DFT results

[Boltzmann transport with scattering in proportion to the density of states (r2SCAN's bands fitted to HSE06's, with spin-orbit coupling)] Bi₂SnTe₄ [R3̄m], temperature: 600, bands: hse06: undoped Seebeck coefficient at 600 K (scattering rate proportional to the DOS) = 68 uV/K
[Boltzmann transport with scattering in proportion to the density of states (r2SCAN's bands fitted to HSE06's, with spin-orbit coupling)] Bi₂CaTe₄ [R3̄m], temperature: 600, bands: hse06: undoped Seebeck coefficient at 600 K (scattering rate proportional to the DOS) = -127 uV/K